RPBE ΔSCF on r2SCAN+rVV10 geometries gives a surface Rh atom (bonded to H and 9 Rh, and to Si of the adsorbate; 0.1 Å above the adsorbate-free surface's top heavy atom; one of 2 alike) beside intact adsorbed SiH2 on clean Rh(111) surface (coverage = 1.01/nm2) (remark: its lab check passed, but had no case like this; partly dissociated, with a bond stretched by over 18%; at best metastable, as a reacted form is lower) a Rh 3d5/2 BE (vs. EF, one-point calibration to experiment) of 307.24 eV and a ΔBE(Rh 3d5/2) vs. the substrate peak of 0.02 eV.